1. zinc oxide ZnO, Cu–Si defect pair (Cu_Zn–Si_Zn), charge +2, spin 1/2, about C1 symmetry, nucleus: Cu with 3 O at 1.88 to 1.89 Å, part of the defect and with the most spin: PBEsol on HSE06 geometries (remark: transition-metal guests' couplings missed their lab check; much of the isotropic part may be the PAW potential's error; the orbital term is left out, and may be large) A_iso(⁶³Cu) -177 MHz
2. hafnon (HfSiO4), Cu at the Hf position, charge 0, spin 3/2, about Cs symmetry, nucleus: Cu with 6 O at 1.98 to 2.18 Å, part of the defect and with the most spin: DD-PBE0 on HSE06 geometries (remark: transition-metal guests' couplings missed their lab check; a lower, rearranged state exists; the ground state is unsure; much of the isotropic part may be the PAW potential's error; the orbital term is left out, and may be large) A_iso(⁶³Cu) -185 MHz
3. baddeleyite-type HfO2, Mg–Cu defect pair (Mg_Hf–Cu_i), charge +2, spin 1/2, about C1 symmetry, nucleus: Cu with 4 O at 1.81 to 1.84 Å, 1 Mg at 2.49 Å and 1 Hf at 2.65 Å, part of the defect, 3.57 Å from the atom with the most spin: DD-PBE0 on HSE06 geometries (remark: transition-metal guests' couplings missed their lab check) A_iso(⁶³Cu) -6.78 MHz, anisotropic part (A∥ − A_iso)/2 of the ⁶³Cu hyperfine interaction -0.55 MHz